When ZrLuO3F (space group R-3m) is calculated with r2SCAN, the shear modulus is 88.5 GPa and the Young's modulus is 230 GPa.
We ran r2SCAN on Th2PON (space group P3m1) and found that its shear modulus is 76.4 GPa and its Young's modulus is 194 GPa.
We ran r2SCAN+U on Sc4FeSbO10 (space group Pm) and found that its shear modulus is 86 GPa and its Young's modulus is 222 GPa.
When Cr2ThSi2 (space group I4/mmm) is calculated with r2SCAN, the shear modulus is 78 GPa and the Young's modulus is 191 GPa.